Relaxed structures from a DFT study of these cases:
- the reaction C4H7O* → C4H6O + H* at a full inhibitor layer of butanal (bound by butanal → C4H7O* + ½ H2; 5.4 per nm²) on bare Pt(111)
- the reaction C4H7O* → C3H7* + CO* at a full inhibitor layer of butanal (bound by butanal → C4H7O* + ½ H2; 5.4 per nm²) on bare Pt(111)

They can include metastable forms and reference structures, such as a clean host or a free molecule. Learned potentials proposed many of the starting structures, and made any amorphous part.

A slab (C32H57O8Pt100), relaxed in r2SCAN+rVV10 with the first 50 atoms held:
197
Lattice="13.878 0 0 -6.939 12.0187 0 0 0 30" pbc="T T F"
Pt 0 1.602 6
Pt 2.776 1.602 6
Pt 5.551 1.602 6
Pt 8.327 1.602 6
Pt 11.102 1.602 6
Pt -1.388 4.006 6
Pt 1.388 4.006 6
Pt 4.163 4.006 6
Pt 6.939 4.006 6
Pt 9.715 4.006 6
Pt -2.776 6.41 6
Pt 0 6.41 6
Pt 2.776 6.41 6
Pt 5.551 6.41 6
Pt 8.327 6.41 6
Pt -4.163 8.814 6
Pt -1.388 8.814 6
Pt 1.388 8.814 6
Pt 4.163 8.814 6
Pt 6.939 8.814 6
Pt -5.551 11.217 6
Pt -2.776 11.217 6
Pt 0 11.217 6
Pt 2.776 11.217 6
Pt 5.551 11.217 6
Pt 1.388 0.801 8.266
Pt 4.163 0.801 8.266
Pt 6.939 0.801 8.266
Pt 9.715 0.801 8.266
Pt 12.49 0.801 8.266
Pt 0 3.205 8.266
Pt 2.776 3.205 8.266
Pt 5.551 3.205 8.266
Pt 8.327 3.205 8.266
Pt 11.102 3.205 8.266
Pt -1.388 5.609 8.266
Pt 1.388 5.609 8.266
Pt 4.163 5.609 8.266
Pt 6.939 5.609 8.266
Pt 9.715 5.609 8.266
Pt -2.776 8.012 8.266
Pt 0 8.012 8.266
Pt 2.776 8.012 8.266
Pt 5.551 8.012 8.266
Pt 8.327 8.012 8.266
Pt -4.163 10.416 8.266
Pt -1.388 10.416 8.266
Pt 1.388 10.416 8.266
Pt 4.163 10.416 8.266
Pt 6.939 10.416 8.266
Pt 8.363 0.002 10.504
Pt 11.153 0.017 10.529
Pt 1.433 2.418 10.512
Pt 4.238 2.397 10.535
Pt 6.975 2.397 10.513
Pt 12.498 2.379 10.513
Pt 0.04 4.781 10.517
Pt 2.802 4.795 10.526
Pt 5.59 4.839 10.519
Pt 8.388 4.786 10.523
Pt 11.113 4.771 10.494
Pt -4.143 7.235 10.503
Pt -1.342 7.212 10.474
Pt 1.451 7.199 10.484
Pt 6.956 7.199 10.538
Pt -2.751 9.62 10.547
Pt 0.041 9.607 10.5
Pt 2.854 9.6 10.519
Pt 5.588 9.599 10.529
Pt -6.87 11.998 10.533
Pt -4.13 12.012 10.526
Pt 9.73 2.381 10.642
Pt 4.232 7.222 10.598
Pt -5.499 9.618 10.584
Pt -1.373 12.014 10.574
Pt -1.306 4.027 12.748
Pt -2.671 6.383 12.698
Pt 0.069 1.621 12.757
Pt 2.846 1.671 12.756
Pt 4.224 4.04 12.765
Pt 7.016 4.057 12.757
Pt 0.094 6.419 12.751
Pt 2.851 6.427 12.78
Pt 8.386 6.411 12.759
Pt -1.277 8.765 12.804
Pt 1.496 8.787 12.761
Pt 7.034 8.811 12.789
Pt 0.16 11.197 12.79
Pt 2.858 11.211 12.756
Pt 5.651 11.197 12.781
Pt 5.641 1.667 12.936
Pt 8.455 1.653 12.872
Pt -2.712 11.283 12.865
Pt 11.215 1.574 13.005
Pt 1.457 4.025 13.001
Pt 9.8 4.054 13.028
Pt -4.058 8.736 12.957
Pt 4.249 8.85 13.05
Pt -5.466 11.235 12.96
Pt 5.616 6.407 13.071
H -1.234 10.48 13.607
C 6.333 1.571 14.747
C -3.49 8.528 14.841
C -4.855 11.464 14.806
O 7.565 1.545 14.911
C 11.641 1.51 14.931
C 10.174 4.352 14.945
C 1.416 3.842 14.977
C 4.241 9.222 14.999
O -3.646 11.352 15.023
H -0.158 5.298 15.118
C 5.706 6.301 15.051
O -2.311 8.523 15.136
H 2.618 7.818 15.232
O 12.75 1.803 15.313
O 11.318 4.424 15.33
H 4.624 4.482 15.268
H 1.798 10.227 15.327
H 10.102 0.186 15.52
H 0.511 0.6 15.534
O 2.008 2.945 15.52
H 8.358 5.273 15.536
H 3.679 5.915 15.474
O 5.049 9.953 15.515
H 8.451 8.977 15.614
C 0.641 4.895 15.749
C 4.643 5.47 15.749
O 6.554 6.894 15.667
H 4.846 0.569 15.816
H 9.737 1.858 15.752
H 8.418 3.567 15.847
H 8.949 7.342 15.782
C 3.118 8.595 15.814
C 10.536 1.124 15.883
C 5.428 1.49 15.938
H 4.68 2.288 15.855
C 9.016 4.483 15.914
H 1.35 5.723 15.892
C -4.561 8.369 15.888
C -5.81 11.799 15.906
H 7.366 10.961 16.01
H 0.367 8.375 16.18
C 2.104 9.667 16.222
H 3.578 8.15 16.705
H -0.642 3.614 16.869
C 0.876 9.051 16.873
H 2.597 10.374 16.894
H 2.483 1 17.018
C 0.079 4.406 17.079
C 1.796 0.175 17.219
H -1.346 6.03 17.193
H 0.155 9.822 17.159
H 6.893 0.692 17.282
C 10.983 1.037 17.336
C 6.162 1.505 17.272
C 9.498 4.764 17.335
C 4.817 5.376 17.261
H 10.079 5.69 17.328
C -4.068 8.652 17.303
H -3.525 9.601 17.303
H 6.74 2.43 17.355
H 11.637 0.168 17.456
H 3.183 3.967 17.521
H 5.638 4.69 17.483
H 11.592 1.914 17.574
H 10.198 3.981 17.639
H -3.336 7.892 17.592
H -4.543 11.368 17.605
H 0.877 3.966 17.681
H 5.123 6.351 17.65
C -0.594 5.549 17.824
H 2.743 5.644 17.824
H 1.143 8.488 17.771
H 0.17 1.441 17.869
C 3.542 4.907 17.946
H 7.627 5.622 18.006
H 7.929 9.464 18.011
H 9.17 0.087 18.082
H 0.131 6.312 18.117
C 0.761 0.606 18.248
H 9.163 1.842 18.194
C 9.798 0.957 18.288
C 8.354 4.875 18.329
H 8.115 7.742 18.304
C 8.651 8.692 18.288
H 4.662 0.425 18.402
C 5.208 1.37 18.449
H 7.825 3.924 18.437
H 4.471 2.176 18.456
H 7.011 11.809 18.484
H -1.09 5.192 18.729
H 3.698 4.762 19.017
H 1.24 0.919 19.178
H 10.129 0.892 19.326
H 8.719 5.161 19.317
H -4.879 8.904 19.301
H 5.748 1.4 19.397

A molecule (C4H6O), relaxed in r2SCAN+rVV10:
11
C4H6O
C -0.321 0.451 1.14
C -0.785 -0.304 -0.096
C 0.295 -0.455 -1.142
C 1.511 0.006 -0.991
O 2.592 0.418 -0.854
H 0.006 1.461 0.883
H 0.514 -0.06 1.622
H -1.128 0.536 1.868
H -1.141 -1.299 0.191
H -1.641 0.211 -0.544
H 0.096 -0.964 -2.077

A slab (C36H63O9Pt100), relaxed in r2SCAN+rVV10 with the first 50 atoms held:
208
Lattice="13.878 0 0 -6.939 12.0187 0 0 0 30" pbc="T T F"
Pt 0 1.602 6
Pt 2.776 1.602 6
Pt 5.551 1.602 6
Pt 8.327 1.602 6
Pt 11.102 1.602 6
Pt -1.388 4.006 6
Pt 1.388 4.006 6
Pt 4.163 4.006 6
Pt 6.939 4.006 6
Pt 9.715 4.006 6
Pt -2.776 6.41 6
Pt 0 6.41 6
Pt 2.776 6.41 6
Pt 5.551 6.41 6
Pt 8.327 6.41 6
Pt -4.163 8.814 6
Pt -1.388 8.814 6
Pt 1.388 8.814 6
Pt 4.163 8.814 6
Pt 6.939 8.814 6
Pt -5.551 11.217 6
Pt -2.776 11.217 6
Pt 0 11.217 6
Pt 2.776 11.217 6
Pt 5.551 11.217 6
Pt 1.388 0.801 8.266
Pt 4.163 0.801 8.266
Pt 6.939 0.801 8.266
Pt 9.715 0.801 8.266
Pt 12.49 0.801 8.266
Pt 0 3.205 8.266
Pt 2.776 3.205 8.266
Pt 5.551 3.205 8.266
Pt 8.327 3.205 8.266
Pt 11.102 3.205 8.266
Pt -1.388 5.609 8.266
Pt 1.388 5.609 8.266
Pt 4.163 5.609 8.266
Pt 6.939 5.609 8.266
Pt 9.715 5.609 8.266
Pt -2.776 8.012 8.266
Pt 0 8.012 8.266
Pt 2.776 8.012 8.266
Pt 5.551 8.012 8.266
Pt 8.327 8.012 8.266
Pt -4.163 10.416 8.266
Pt -1.388 10.416 8.266
Pt 1.388 10.416 8.266
Pt 4.163 10.416 8.266
Pt 6.939 10.416 8.266
Pt 2.793 0.009 10.507
Pt 5.571 0.003 10.54
Pt 8.375 0.005 10.482
Pt 11.152 0.003 10.535
Pt -1.368 2.378 10.507
Pt 1.432 2.427 10.511
Pt 4.234 2.405 10.53
Pt 6.975 2.397 10.509
Pt 0.055 4.798 10.515
Pt 2.806 4.825 10.529
Pt 5.591 4.838 10.515
Pt 8.391 4.779 10.522
Pt 11.118 4.764 10.492
Pt -4.138 7.229 10.49
Pt -1.335 7.204 10.474
Pt 1.46 7.237 10.545
Pt 6.959 7.192 10.524
Pt -2.736 9.624 10.513
Pt 0.06 9.581 10.54
Pt 5.575 9.593 10.509
Pt 9.739 2.382 10.635
Pt 4.232 7.234 10.629
Pt -5.49 9.623 10.565
Pt 2.824 9.577 10.589
Pt -6.894 11.982 10.57
Pt -1.291 4.041 12.741
Pt -2.665 6.376 12.687
Pt 7.074 8.795 12.746
Pt 0.104 11.215 12.726
Pt 2.828 11.22 12.739
Pt 0.105 1.652 12.768
Pt 2.873 1.669 12.758
Pt 4.234 4.031 12.76
Pt 7.027 4.043 12.755
Pt 0.093 6.427 12.757
Pt 2.853 6.436 12.815
Pt 8.401 6.397 12.75
Pt -1.279 8.829 12.782
Pt 5.713 11.22 12.803
Pt -2.648 11.274 12.797
Pt 5.654 1.655 12.943
Pt 8.469 1.655 12.861
Pt -4.047 8.746 12.887
Pt 11.227 1.598 12.972
Pt 1.479 4.031 12.995
Pt 9.814 4.052 13.04
Pt -5.397 11.241 12.961
Pt 5.627 6.389 13.052
Pt 1.471 8.822 13.119
Pt 4.288 8.855 13.066
C 6.362 1.557 14.748
C -3.382 8.55 14.714
C 4.78 9.562 14.815
C -4.718 11.445 14.779
O 7.596 1.515 14.902
C 11.73 1.54 14.871
O -2.172 8.62 14.927
O 5.34 10.676 14.862
C 1.433 3.809 14.97
C 10.208 4.315 14.96
C 5.785 6.145 15.006
H -0.188 10.399 15.022
O -3.501 11.317 14.965
H -0.18 5.207 15.105
C 1.246 8.811 15.09
O -1.001 1.757 15.204
H 4.486 4.483 15.234
O -2.521 4.37 15.339
O 2.034 2.913 15.507
H 8.362 5.18 15.53
H 3.724 6.019 15.475
H 0.633 0.537 15.576
O 6.747 6.558 15.612
H 8.621 8.91 15.621
H 10.359 0.175 15.676
H 9.778 1.803 15.661
C 0.646 4.851 15.73
C 4.636 5.459 15.723
H 9.181 7.288 15.733
C 0.532 9.992 15.741
H 1.325 5.708 15.818
O 1.668 7.899 15.757
C -4.356 8.327 15.834
H 4.891 0.573 15.858
C 10.664 1.209 15.885
H 4.731 2.294 15.875
H 8.503 3.495 15.91
C 9.058 4.441 15.933
H 1.296 10.774 15.865
C -5.635 11.766 15.919
C 5.477 1.495 15.957
H 3.867 8.056 16.021
C 4.611 8.842 16.119
H 7.584 10.898 16.064
H 5.583 8.358 16.281
H -0.586 3.593 16.938
H -0.713 8.714 16.923
H 2.674 0.998 16.974
C 0.126 4.406 17.09
C -0.161 9.646 17.061
C 2.008 0.165 17.204
C 4.836 5.32 17.225
H -1.351 5.98 17.17
C -3.797 8.613 17.222
H -3.283 9.577 17.203
H 3.317 10.209 17.161
H -0.916 10.421 17.238
H 6.969 0.719 17.291
C 11.124 1.39 17.324
C 6.238 1.533 17.277
H 6.818 2.459 17.327
C 9.521 4.807 17.341
H 10.049 5.764 17.298
C 4.304 9.757 17.301
H 5.027 10.576 17.319
H 11.54 2.395 17.435
H 5.616 4.578 17.416
H 11.947 0.703 17.532
H 3.146 3.992 17.516
H -3.032 7.871 17.471
H 5.211 6.264 17.63
H -4.307 11.369 17.578
H 0.943 4.01 17.696
H 10.262 4.082 17.684
C -0.546 5.579 17.792
H 2.78 5.693 17.789
H 0.399 1.429 17.894
C 3.545 4.924 17.925
H 7.607 5.595 17.982
H 0.167 6.388 17.975
H 8.235 9.392 18.046
H 9.172 1.889 18.122
H 1.495 8.75 18.126
H 9.564 0.176 18.214
C 1 0.594 18.26
C 9.983 1.18 18.306
C 8.369 4.895 18.33
H 8.447 7.66 18.283
C -4.905 8.616 18.265
C 0.754 9.535 18.27
H 4.759 0.484 18.465
C 5.31 1.427 18.477
H 4.575 2.236 18.483
H 7.886 3.924 18.468
H 1.284 10.472 18.457
H -6.621 11.795 18.516
H 3.673 8.133 18.597
C 4.348 8.992 18.615
H -0.976 5.28 18.751
H 5.357 8.617 18.811
H 3.698 4.789 18.998
H 1.5 0.91 19.178
H 0.18 9.297 19.169
H 10.315 1.31 19.338
H 8.719 5.228 19.309
H -4.511 8.804 19.266
H 5.871 1.476 19.412
H 4.056 9.628 19.453
